First-principles data

| formula | space group | measured | theory | density [g/cm³] | mean distance to the nearest neighbour [Å] | lattice constant a [Å] | lattice constant c [Å] | mean distance from the Se site to its 4 nearest neighbours [Å] |
|---|---|---|---|---|---|---|---|---|
| copper aluminum selenide (CuAlSe2) | R3m | CuAlSe2 (chalcopyrite, I-42d): density = 4.7 g/cm³ | r2SCAN | 4.728 | 2.363 | 3.973 | 19.15 | 2.429 |